formula  space group  theory  result
LiSrAs  P-62m  r2SCAN with spin-orbit coupling  split-off energy of the valence edge in r2SCAN 0.234 eV; spin splitting at the valence edge in r2SCAN 0.000 meV; Rashba coefficient of the valence edge in r2SCAN 0.00 eV Å; spin splitting at the conduction edge in r2SCAN 0.000 meV; Rashba coefficient of the conduction edge in r2SCAN 0.00 eV Å
LiAgGa2Te4  I-4  r2SCAN with spin-orbit coupling  split-off energy of the valence edge in r2SCAN 0.731 eV; spin splitting at the valence edge in r2SCAN 5 meV; Rashba coefficient of the valence edge in r2SCAN 0.26 eV Å; share of the valence edge's spins on one axis in r2SCAN 50 %; overall share of the valence edge's spins on one axis in r2SCAN 50 %
chalcopyrite zinc germanium arsenide  -  r2SCAN with spin-orbit coupling  split-off energy of the valence edge in r2SCAN 0.300 eV; spin splitting at the valence edge in r2SCAN 1 meV; Rashba coefficient of the valence edge in r2SCAN 0.17 eV Å; share of the valence edge's spins on one axis in r2SCAN 50 %; overall share of the valence edge's spins on one axis in r2SCAN 50 %
AlSb  F-43m  r2SCAN with spin-orbit coupling  split-off energy of the valence edge in r2SCAN 0.657 eV; spin splitting at the valence edge in r2SCAN 0.000 meV; spin splitting at the conduction edge in r2SCAN 0.000 meV; valley splitting of the valence edge in r2SCAN 0.000 meV
LiScZr2Se6  P-31m  r2SCAN with spin-orbit coupling  split-off energy of the valence edge in r2SCAN 0.449 eV; spin splitting at the valence edge in r2SCAN 0.000 meV; Rashba coefficient of the valence edge in r2SCAN 0.00 eV Å; spin splitting at the conduction edge in r2SCAN 0.000 meV; Rashba coefficient of the conduction edge in r2SCAN 0.00 eV Å